BaSr₂MgAg₂ (I4mm) by PET-MAD-S 1.6 (machine-learned potential) -> ΔEf -0.18 eV atom⁻¹
V₂Os (P-3m1), cell parameters taken from Nb₂Os by DFT-HSE06 -> minimum optical phonon frequency ω_min at the Γ point (imaginary modes negative) 60.09 1/cm